First-principles data

## bare TiN(100) slab, reaction [C4H9S]* + WCl5 → Cl* + [C4H9S]WCl4 at a full inhibitor layer of butanethiol (bound by BuSH → C4H9S* + ½ H2; 5.6 per nm²), less one molecule per cell,, 1.78 nm² supercell, gas pressure 10 Pa
transition-state theory on optB88-vdW//r2SCAN+rVV10 results
remark: not checked against measurements; from a constrained structure, not a true saddle; the reference layer relaxed to a lower form; the top may be a constrained point on the way into the layer; with estimated vibrations
log10 of the fraction of impinging molecules that react at 400 °C: -7.0

## CH2NH(ads) → CH2N(ads) + H(ads) on TiSi(210) (Si termination, b < c < a setting)
optB88-vdW//rev-vdW-DF2 results
remark: the same calculation in rev-vdW-DF2 missed its lab check
energy barrier for the surface reaction from the adsorbed initial state: 0.79 eV
saddle-point energy with respect to the gaseous reactant: -0.81 eV

## amorphous-phase InGaZnO4, In atom (bonded to 5 O; 3.63 Å from the defect) at interstitial H (charge -1; as H on metal; nearest metals Ga at 1.6 Å, In at 2.5 Å, In at 2.8 Å, In at 3.1 Å and Ga at 3.2 Å)
r2SCAN results
remark: not checked against measurements; a learned potential made the glass; usually not the lowest form at this charge; without the cell's charged background, about 0.2 eV higher per unit of positive charge; with the core hole its sign may differ
In 1s BE shift (initial state only) vs. mean In BE of the defect-free film: -0.30 eV
initial-state chemical shift of the In 1s XPS binding energy from the same atom's defect-free value: -0.15 eV

## the gas-phase addition RuOF4 + NH3 → Ru(NH2)(OH)F4
ωB97X-D3(BJ) results
remark: spin-contaminated
transition-state entropy relative to the separated reactants at 298 K and 1 bar for the triplet pathway: -130.0 J/(mol K)
zero-point energy contribution to the activation enthalpy relative to the separated reactants on the triplet pathway: -10.6 kJ/mol

## the gas-phase dissociation SnH2(iPr) → SnH(iPr) + H
B2GP-PLYP-D3(BJ)//ωB97X-D3(BJ) results
remark: not checked against measurements
0 K bond dissociation energy: 1.92 eV

## clean Si(001)-2×1, reaction SiH3CH3(g) → SiH2CH3* + H* (dissociative adsorption) at neighbouring atoms of two dimers in one row (bare Si and bare Si), 2.36 nm² cell
rev-vdW-DF2//r2SCAN+rVV10 results
remark: not checked against measurements; a state with two lone dangling bonds may have a lower, spin-polarized form
energy of reaction, from isolated reactants to product: -1.79 eV

## [Cu(C2H4N4)(H2O)5]2+ in water, octahedral, doublet, ligand bound by 1 ring N, protonated at ring N; ligand, in any protonation state: 3-amino-1,2,4-triazole
B3LYP-D4/C-PCM with no outer waters results
internuclear distance between the most positively charged H and the O bonded to it: 0.973 angstrom
ZPE: 526.7 kJ/mol
copper coordination number (CN): 6

## amorphous 1:1:2 indium-gallium-zinc oxide, H atom (neighbours Zn at 1.81 Å (which has 3 O), In at 1.82 Å (4 O); nearest O at 2.46 and 2.70 Å) at an O vacancy holding one H (charge +1; as H on metal; the missing O was bonded to 3 In and 1 Zn; nearest metals Zn at 1.9 Å, In at 2.2 Å, In at 2.3 Å, In at 2.7 Å and Zn at 3.6 Å)
r2SCAN results
remark: such values missed their lab check, which had only other elements; a learned potential made the glass; includes a lasting rearrangement of the glass; the sign means little, as η is near 1
²H C_Q: 0.037 MHz
asymmetry parameter of the nuclear quadrupole interaction: 0.92

## α-cristobalite SiO2(101), θ(F) = 4.9 nm⁻², etch step (*O)2SiF2 + H(g) → (*O)SiHF2 + *O• (H• breaking the Si-O back bond, from the Si side; once the site has reacted with 1 HF), A = 1.63 nm² per surface cell
RPBE//r2SCAN+rVV10 results
remark: r2SCAN+rVV10 missed its lab check on barriers; semilocal DFT tends to lower or remove radicals' barriers
ΔE‡ relative to the adsorbed state: 1.93 eV
transition state energy with respect to the separated reactants: 1.99 eV
energy barrier of the back reaction from an intermediate: 0.59 eV
overall activation energy, taken as the largest climb from any state to a later one: 1.99 eV

## cubic ZnTe (space group No. 216), γ-line for a rigid shift of 1/6[11-2] on the (111) plane, glide-set plane, n-type with a carrier density of 2×10²⁰ cm^-3
r2SCAN results
slip vector magnitude: 2.496 angstrom

## wurtzite GaN with Sc on 33.3% of the cation sites, stress-free, one quasi-random Ga32Sc16N48 cell
r2SCAN results
remark: not checked against measurements
v_L along c at constant D: 7.13 km/s

## CH2CNCH2* → CH2CN* + CH2* on Cu(111)
harmonic transition-state theory on RPBE//rev-vdW-DF2 results
log10 of the forward rate constant in s⁻¹ at 200 °C: 1.5
log10 of the forward rate constant in s⁻¹ at 300 °C: 3.8
log10 of the forward rate constant in s⁻¹ at 400 °C: 5.4
lg(k_rev/s⁻¹) at 300 °C, site-normalised, unit coverages: 7.0